low-cristobalite SiO$_{2}$(101) (single-silanol coverage: 4.9 nm⁻²), band of the skeletal bend at CH bonded to two C and Mg (the lower in wavenumber of 2 such; 2 modes per cell) at the reacting site after the step O-SiMe3* + MgCp2 → O-Mg(C5H5)* + Si(C5H5)Me3 (earlier: SiMe3(NMe2) binds at O-H and loses NMe2 as HNMe2), cell covering 1.6 square nanometres
functional: DFT (PBEsol)
remark: not checked against measurements; the product may have lower forms; rough, from few k-points
integrated IR absorption intensity per cell, summed over both in-plane polarisations: 0.3 km/mol

Cl occupying the oxygen site in amorphous 1:4:1 In-Ga-Zn oxide, E$_{F}$ at the conduction band edge, referenced to half the total energies of Cl$_{2}$ and O$_{2}$
functional: HISS
remark: a learned potential made the glass; not checked against measurements; some of its traps are shallow in r2SCAN, and may ionise in a larger cell
σ of the defect formation energy E^f over all sampled sites for q = -1: 0.20 eV

monoclinic hafnium oxide, vacancy–H complex ($\mathrm{V_{Hf}}$–$\mathrm{H_{i}}$), spin state with total moment 1 μB for defect charge 0 and 0 μB for defect charge -1
functional: HISS
ΔQ in the one-dimensional configuration coordinate diagram (0/-1): 3.49 amu^½ Å
largest atomic displacement between the 0 and -1 charge states: 0.18 Å

a 3-atom Pd cluster on Mo(110), with half a layer of O in threefold hollows (2×1), lowest form found, including any reaction with the surface
functional: DFT (PBEsol)
remark: the same calculation in r2SCAN+rVV10 missed its lab check; it reacts with the surface, and a lower structure may well be missing
average adatom–adatom binding energy per atom of the cluster, isolated-adatom reference (positive = attractive): 0.32 eV
E$_{form}$ per atom (vs. bulk metal): 0.18 eV
E$_{b}$/n relative to isolated gas-phase atoms (positive = bound): 4.26 eV

single Sb_ad on TiN(111) + 1 ML O (adlayer at the next N lattice positions)
functional: r2SCAN+rVV10
remark: this method missed its lab check on barriers; an idealized termination
minimum activation energy for surface diffusion by hopping: 0.310 eV

gaseous TiCp(OMe), name: (cyclopentadienyl)(methoxo)titanium
functional: G0W0@ωB97X-D3(BJ)//ωB97X-D3(BJ)
remark: not checked against measurements
BE of occupied level 13 (levels counted from the highest, degeneracies grouped): 22.5 eV
BE of occupied level 14 (levels counted from the highest, degeneracies grouped): 26.9 eV
BE of occupied level 15 (levels counted from the highest, degeneracies grouped): 29.5 eV

C substituting for Si at the Σ3 (111)[1-10] symmetric tilt grain boundary in diamond-cubic Si, charge 0, one solute atom per 1.16 nm²
functional: hybrid DFT (HSE06)
remark: not checked against measurements
impurity segregation energy from substitutional solution in bulk silicon, energetically most favourable site (negative if bound): 0.17 eV

amorphous InZnO_x (In/Zn = 2/1), Zn atom (bonded to 3 O and 1 H; to 4 O without the defect; 1.62 Å from the defect) at an O vacancy holding two H (charge 0; as two H on metals; the missing O was bonded to 1 In and 2 Zn; nearest metals Zn at 2.0 Å, In at 2.1 Å, Zn at 2.3 Å, In at 3.4 Å and In at 3.4 Å)
functional: DFT (r2SCAN)
remark: such values missed their lab check; a learned potential made the glass
electric quadrupole interaction constant C_Q(⁶⁷Zn): 24.6 MHz
quadrupolar asymmetry parameter η$_{Q}$: 0.79